Calculated properties

According to PBEsol ΔSCF on r2SCAN+rVV10 geometries, a C atom (in C3H9Si; bonded to 3 H and Si; one of 2 alike) of reacted SiMe4 (split into C3H9Si (on Al and N) and CH3 (on Al)) on bare, unpassivated (10-10) AlN (1.08 nm⁻² coverage) (remark: its lab check passed, but had no case like this; other products may be lower) has a C 1s BE (vs. E_vac of the adsorbate-free surface, one-point calibration to experiment) of 289.04 eV.